{"compound": "Ru₂YbBa₃O₉", "space_group": "No. 194", "method": "r²SCAN", "formation energy [eV per atom]": -2.46}
{"compound": "Al₃Y₆O", "space_group": "No. 36", "method": "r²SCAN", "volume [Å³ per atom]": 25.6}